monoclinic gallium oxide, aluminum-for-gallium substitution paired with a zinc-for-gallium substitution, charge +1, spin 1, on the Ga site with 4 O at a mean 1.84 Å and the Ga site with 6 O at a mean 2.00 Å, about C1 symmetry, nucleus: Ga with 4 O at 1.82 to 1.92 Å, 1.92 Å from the atom with the most spin by DD-PBE0 on HSE06 geometries -> nuclear quadrupole coupling constant (NQCC) of gallium-69 31.6 MHz, N↑ − N↓ in the atom's Voronoi cell -0.006 electrons
Al3Hf (I4/mmm, tetragonal), freestanding [001]-oriented nanowire, 0.63 nm in diameter,, D0₂₂ phase, 16 atoms per 1D cell, Al12Hf4, 300 K, j ∥ wire axis by RPBE on rescaled r²SCAN geometries (remark: not checked against measurements; partly reconstructed from the ideal cut) -> ballistic conductance 0.825 G₀, area-normalized ballistic conductance 0.203 ×10¹⁵ S/m², bulk-normalized ballistic conductance per area 0.438, fraction of bulk conductivity at the same constant scattering time 0.180, relative contribution of the majority spin channel to the total ballistic conductance 36 %
Si(100)-p(2×2) (clean, buckled dimers), band of the umbrella of CH3 bonded to C (mixed with the wag of CH2 bonded to C and N; 5 modes per cell) at the reacting site after the step Hf(NEtMe)4 → Hf(NEtMe)3* + NEtMe*, A_cell = 1.2 nm² by r²SCAN+rVV10 (remark: not checked against measurements; the product may have lower forms) -> infrared intensity I⊥ (per cell, field perpendicular to the surface plane) 14 km/mol
third transition state in the aqueous cleavage of the Si-C bond of SiF3-CH2NH2 (a cluster model of a low-k film, as made or after a plasma) by HF2⁻, 3 further explicit waters, etchant at 1 mol/L, associative path; at this point: Si-C breaks and 3 H transfers by ωB97M-V/SMD//B3LYP-D4 -> Wiberg bond order (WBO) of the silicon–carbon bond to the leaving group 0.12, intrinsic atomic orbital (IAO) charge on the Si center 2.05 e, net atomic charge of the leaving C from IAO population analysis -0.61 e
reaction MoH2Cp2* → MoHCp2* + H* on Si-terminated tetragonal MoSi2(112) precovered with 4.8 I per nm², lateral cell area: 1.65 nm² by optB88-vdW//rev-vdW-DF2 (remark: the same calculation in rev-vdW-DF2 missed its lab check on clean surfaces' barriers; the surface itself rearranges; the layer rearranges into a higher form than its reference, and a lower one may exist) -> transition-state energy relative to the adsorbed reactant 0.59 eV
amorphous AlOF, ligand transfer F* + GeCl4 → Cl* + GeFCl3, which hands Cl to a top Al atom (originally bonded to 4 F and 2 O), A = 1.39 nm² per surface cell by RPBE//r²SCAN+rVV10 (remark: r2SCAN+rVV10 missed its lab check on barriers; one site of one small amorphous model; the starting site has a lower form) -> Ea from the adsorbed state 1.42 eV, energy of the TS referenced to the separated reactants 1.81 eV, barrier for the reverse step, starting from the adsorbed products 1.28 eV, overall barrier including desorption (largest rise from any state to a later one) 1.81 eV
single Ti adatom on monolayer h-BN under 3% of biaxial tension by rev-vdW-DF2 (remark: the same calculation in r2SCAN+rVV10 missed its lab check on barriers; a closer site of lower spin may have been missed) -> minimum activation energy for surface diffusion by hopping 0.226 eV
normal spinel magnesium aluminate, scandium-for-magnesium substitution by r²SCAN with HSE06 band edges (remark: a further charge may be stable; this method missed its lab check) -> maximum stable charge state 1 e, lowest value of q among the stable charge states 0.00 e
HfO2/SiO2/Si0.75Ge0.25(001) (channel strained to Si), added O atom (bonded to 1 H at 0.96 Å and 1 Si at 1.64 Å with an angle of 119°; 0.4 Å into the amorphous SiO2 from the Si0.75Ge0.25/SiO2 interface at the channel's upper face) at a Si dangling bond (backed by one Ge, one O and one Si) with added OH (charge 0; 0.2 Å into the amorphous SiO2 from the Si0.75Ge0.25/SiO2 interface at the channel's upper face) in a stack by PBEsol ΔSCF on HSE06 geometries (remark: atoms' shifts narrowly missed their lab check; one small model of the interface; the alloy is an ordered stand-in) -> O 1s core-level shift (CLS) referenced to the mean binding energy within the a-SiO2 on the channel's upper side in the absence of the defect -0.58 eV, initial-state effect on the O 1s core-level shift relative to the mean O 1s line of pristine amorphous SiO2 on the channel's upper face -0.18 eV, final-state effect on the O 1s core-level shift relative to the mean O 1s line of pristine amorphous SiO2 on the channel's upper face -0.40 eV
alpha-quartz silica, germanium-for-silicon substitution paired with a sulfur-for-oxygen substitution, charge +1, spin 1/2, about C1 symmetry, nucleus: O with 2 Si at 1.62 to 1.63 Å, 3.04 Å from the atom with the most spin by r²SCAN on HSE06 geometries (remark: in a test radical the isotropic part was over 25% off the all-electron value) -> a_iso(¹⁷O) -15.0 MHz, ¹⁷O dipolar hyperfine coupling T (A∥ = a_iso + 2T) -5.99 MHz
HfO2 (Pca21), Sc on Hf's site next to Si on Hf's site, charge 0, spin 1/2, about C1 symmetry, nucleus: Si with 6 O at 1.77 to 1.87 Å, part of the defect, 1.77 Å from the atom with the most spin by DFT-HSE06 (remark: a lower, rearranged state exists; the electron may be partly the host's own) -> N↑ − N↓ in the atom's Voronoi cell -0.013 electrons, s-orbital spin population in the atom's PAW sphere -0.004 electrons, Np↑ − Np↓ in the atom's PAW sphere -0.008 electrons, d contribution to the site's PAW-sphere spin magnetisation -0.003 electrons
fluorite calcium fluoride, beryllium-for-calcium substitution paired with a vacant calcium site, at the lowest point of the migration energy curve by DFT-r2SCAN (remark: not checked against measurements) -> lowest eigenvalue of the elastic dipole tensor in charge state -2, with the Fermi level at the VBM (positive for lattice expansion) 5.2 eV, elastic dipole tensor, middle principal component, q = -2, EF at VBM, positive if the defect expands the lattice 7.1 eV, P_max(q = -2, EF = E_VBM), largest eigenvalue of the elastic dipole tensor (positive = expansion) 11.9 eV
H3PO4-aided Si-O hydrolysis step in aqueous etching of Al silicate (cluster model Si(OH)3-OAl(OH)2(H2O)), 3 added explicit waters, c(etchant) = 1 mol/L, along the associative path by LC-ωPBE-D3(BJ)/SMD//B3LYP-D4 (remark: this method missed its lab check; includes the metal's uptake of water; the metal may hold too few waters; forms with a further bridge, which can be much lower, were left out) -> complexation free energy at 25 °C (reactant complex minus separated reactants) -31.8 kJ/mol, Gibbs free energy of the first transition state (Si-O bond formation and H transfer) relative to the separated reactants at 25 °C 35.2 kJ/mol, relative Gibbs energy of intermediate 1 (adduct, 25 °C, separated reactants = 0) 30.7 kJ/mol, relative Gibbs energy of the adduct INT2 (25 °C, separated reactants as zero) 20.1 kJ/mol, TS3 free energy vs. free reactants (Si-O bond rupture, 25 °C) 29.6 kJ/mol
beta-Si3N4 (P63/m), C on N's site next to interstitial H, on the N site with 3 Si neighbours at a mean 1.73 Å, net spin 0 μB at charge +2 and 1 μB at charge +1, in a metastable form at charge +1 by DFT-r2SCAN (remark: one charge is never the lowest (negative U); the pair isn't bound at some charges; one charge would lose its carrier to a band) -> ΔQ (+2/+1) 3.24 amu^½ Å, maximum ionic displacement between the +2 and +1 charge states 0.59 angstrom
GaSb (F-43m) with Se on 6.25% of the Sb sites (1.1×10²¹ cm⁻³), periodic array of neutral dopants, at the undoped r2SCAN+rVV10 lattice, no spin-orbit coupling by HSE06 on r²SCAN geometries (remark: this method missed its lab check) -> theoretical shift in band-gap energy when the undoped host is given as many electrons, balanced by a uniform positive background charge -0.010 eV
product complex of Ta(N(CH3)2)5 + CH3OH → Ta(N(CH3)2)4(CH3O) + HN(CH3)2 (gas-phase protolysis), spin multiplicity 1 by PBE0-D3(BJ)//ωB97X-D3(BJ) (remark: not checked against measurements) -> enthalpy relative to the separated reactants at 298 K -106.0 kJ/mol
amorphous In-Ga-Zn oxide (In:Ga:Zn = 1:1:2), Zn atom (neighbours O at 1.93, 1.99 and 2.02 Å; H at 1.68 Å; nearest metal In at 3.09 Å; 1.68 Å from the defect) at an O vacancy holding one H (charge -1; as H on metal; the missing O was bonded to 2 In and 2 Zn; nearest metals Zn at 1.9 Å, In at 2.1 Å, Zn at 2.7 Å, In at 3.0 Å and Ga at 3.2 Å) by DFT-r2SCAN (remark: such values missed their lab check; a learned potential made the glass; metals trap two of the electrons, and in HSE06 such forms are almost never as stable as charge +1) -> ⁶⁷Zn quadrupolar coupling constant C_Q -20.2 MHz, quadrupolar asymmetry 0.32
purple plague (Fm-3m, cubic), platinum-for-aluminum substitution, Δμi ≤ 0 and vacancy E_f ≥ 0 as the only bounds on the rich limits, no limits from other compounds by RPBE on r²SCAN geometries (remark: not checked against measurements) -> dissolution energy of Pt from bulk Pt (Au-rich) -0.31 eV, dissolution energy of Pt from bulk Pt (Al-rich) 0.31 eV
dissociation of adsorbed AlCl3 into adsorbed AlCl2 and Cl on Al/Ir-terminated IrAl(110) with 9.8 preadsorbed F atoms per nm², lateral cell area: 1.02 nm² by rev-vdW-DF2 (remark: this method missed its lab check on clean surfaces' barriers; the layer has a lower arrangement that the search missed; the surface itself rearranges; counts from the reactant's rearranged layer; the search may have missed a lower arrangement of the layer; may include a further rebuilding of the surface; it binds differently on the clean surface; the clean surface's value is doubtful) -> ETS(covered) − ETS(clean), both relative to the gas phase -0.41 eV
amorphous In-Ga-Zn-O (In:Ga:Zn = 2:1:3), O atom (bonded to 1 In, 1 Ga and 2 Zn; 2.86 Å from the defect) at an O vacancy holding one H (charge -1; as H on metal; the missing O was bonded to 1 In, 1 Ga and 1 Zn; nearest metals Zn at 1.7 Å, Ga at 1.7 Å, In at 2.3 Å, In at 2.8 Å and Zn at 3.2 Å) by DFT-r2SCAN (remark: such values missed their lab check; a learned potential made the glass; it may ionize in a larger cell; metals trap two of the electrons, and in HSE06 such forms are almost never as stable as charge +1; the sign means little, as η is near 1) -> electric quadrupole coupling constant C_Q of the O-17 nucleus 1.59 MHz, quadrupolar asymmetry 0.90
zinc-blende GaAs (F-43m), Si on Ga's site next to a vacancy of Ga, charge 0, spin 1, about C1 symmetry, nucleus: Ga with 4 As at 2.45 to 2.52 Å, 5.95 Å from the atom with the most spin by DD-PBE0 on HSE06 geometries (remark: the ground state is unsure; the isotropic part lacks core polarization) -> ⁶⁹Ga isotropic hyperfine coupling 30.6 MHz, b(⁶⁹Ga) (axial hf term, A∥ = a + 2b) 3.32 MHz
the gas-phase abstraction Ti(CH3CH(CH3)O)4 + CH3 → Ti(CH3CH(CH3)O)3(CH3C(CH3)O) + CH4 by PBE0-D3(BJ)//ωB97X-D3(BJ) (remark: the same calculation in ωB97M-V missed its lab check on transition metals' reaction enthalpies) -> enthalpy change from reactants to products at 298 K -68.1 kJ/mol
gas-phase protolysis RuCp2 + PH3 → Ru(PH2)Cp + CpH by transition-state theory with Eckart tunneling on ωB97M-V//ωB97X-D3(BJ) (remark: this method missed its lab check on rates; another path may be far faster) -> log10 of the per-collision reaction probability at 100 °C in the high-pressure limit -33.2, log10 of the per-collision reaction probability at 200 °C in the high-pressure limit -26.8, log10 of the per-collision reaction probability at 300 °C in the high-pressure limit -22.7, log10 of the per-collision reaction probability at 400 °C in the high-pressure limit -19.8
amorphous ternary oxide containing indium and zinc in a mole ratio of 2 to 1, Zn atom (bonded to 4 O; 3.49 Å from the defect) at interstitial H (charge -1; as a hydroxyl; nearest metals Zn at 2.5 Å, Zn at 2.7 Å, In at 2.7 Å, In at 3.0 Å and In at 3.0 Å) by HSE06 on r²SCAN geometries (remark: such values missed their lab check; a learned potential made the glass; the structure isn't a minimum in HSE06; it may ionize in a larger cell; metals trap two of the electrons, and in HSE06 such forms are almost never as stable as charge +1; includes a lasting rearrangement of the glass) -> ⁶⁷Zn quadrupolar coupling constant C_Q -24.4 MHz
hydroxylated α-Al2O3(0001) termination with 15.3 μ-OH/nm², C atom (in a molecule with no bond to the surface; bonded to H and 2 C; one of 5 alike) of intact adsorbed benzaldehyde, coverage 0.73 × 10¹⁴ cm⁻² by r²SCAN on r²SCAN+rVV10 geometries (remark: less sure, as electrons probably drifted into a level that the hole pulls down) -> net Bader charge of the core-ionized carbon atom, core-hole charge included -1.22 e, adsorbate's uptake of Bader electrons in response to core ionisation (overstates the charge transfer) 0.15
InCl2F + HF → InClF2 + HCl (gas-phase protonolysis) by collision-limit rate theory on CCSD(T)//ωB97X-D3(BJ) (remark: the same calculation in ωB97M-V missed its lab check on rates; no saddle was found, and the real rate may be far lower) -> log10 of an upper limit on the rate constant (cm³ molecule⁻¹ s⁻¹) at 100 °C in the high-pressure limit -17.4, log10 of an upper limit on the rate constant (cm³ molecule⁻¹ s⁻¹) at 200 °C in the high-pressure limit -15.6, log10 of an upper limit on the rate constant (cm³ molecule⁻¹ s⁻¹) at 300 °C in the high-pressure limit -14.4, log10 of an upper limit on the rate constant (cm³ molecule⁻¹ s⁻¹) at 400 °C in the high-pressure limit -13.6
Zr atom occupying an Ti site in amorphous Ti42Si8N50, mean of the per-site values by DFT-r2SCAN (remark: not checked against measurements; a learned potential made the glass; sites were chosen for an easy hop of the host's atom) -> binding energy to a neighboring Ti vacancy (positive = attractive) 0.01 eV, migration barrier into a neighboring Ti vacancy 0.80 eV
interstitially incorporated Au in amorphous Ru72B28, largest-void insertion with ionic relaxation, mean of the per-site values by RPBE on r²SCAN geometries (remark: the same calculation in r2SCAN missed its lab check; a learned potential made the glass; some hops end in hardly any well; single hops understate the barrier to diffusion) -> lowest barrier for a single hop 2.25 eV
defect complex of N_O and H near the interface of amorphous SiO2 on amorphous InGaZnO4, 1.1 Å from interface 2 on the amorphous InGaZnO4 side by TASK (remark: one site in one model; a metastable level in HSE06; the glass itself may hold the carrier; the passivant doesn't stay bonded at the defect; includes a wider rearrangement of the stack; an unsure charge correction; its depth differs with its charge; the same calculation in HSE06 missed its lab check) -> Et − Ev (+6/+5), a-InGaZnO4 0.86 eV
CH3C(CH2)CH3* → CH3C(CH2)CH2* + H*, Al/Cu-terminated η2-CuAl(001), axes b < c < a by harmonic transition-state theory on optB88-vdW//rev-vdW-DF2 (remark: the same calculation in rev-vdW-DF2 missed its lab check on barriers) -> base-10 logarithm of the forward reaction rate constant in s⁻¹ at 200 °C 1.8, base-10 logarithm of the forward reaction rate constant in s⁻¹ at 300 °C 3.9, base-10 logarithm of the forward reaction rate constant in s⁻¹ at 400 °C 5.4, common logarithm of the rate constant of the back reaction in s⁻¹ per site, at 300 °C and unit coverages 2.2, base-10 logarithm of the reactive sticking coefficient at 300 °C -3.0
the reaction Ir(MeCp)(cod)* → Ir(MeCp)* + cod* on Ir(111) precovered with 0.6 (MeCp) per nm², 1.61 nm² cell, cod: 1,5-cyclooctadiene by harmonic transition-state theory on r²SCAN+rVV10//rev-vdW-DF2 (remark: the same calculation in rev-vdW-DF2 missed its lab check on clean surfaces' barriers; DFT didn't follow the whole path; may be too fast, as any rise to the separated fragments isn't counted) -> base-10 logarithm of the forward reaction rate constant in s⁻¹ at 200 °C -5.3, base-10 logarithm of the forward reaction rate constant in s⁻¹ at 300 °C -2.1, base-10 logarithm of the forward reaction rate constant in s⁻¹ at 400 °C 0.2, log10(reaction probability per collision from the gas) at 300 °C, site blocking by the layer ignored -7.0
bixbyite indium oxide (Ia-3, cubic), mercury-for-indium substitution, indium site having 6 oxygen neighbours, mean distance 2.19 Å, excess of spin-up over spin-down worth 0 μB at charge +1 and 1 μB at charge 0 by HISS (remark: a lower electronic state was found; the host also self-traps holes; such barriers missed their lab check, and real ones can be far lower) -> classical hole capture barrier at charge 0 from the configuration coordinate diagram 0.02 eV, Marcus barrier for valence-band hole capture by the 0 charge state 0.00 eV